First-principles data

Q: What does r²SCAN give for O6RuScSr2 (space group C2/m, No. 12)?
A: The C44 is 39.4 GPa, the C55 is 103 GPa, the C66 is 47.9 GPa, the C15 is 7.0 GPa, the C25 is -21.1 GPa and the C35 is -5.7 GPa.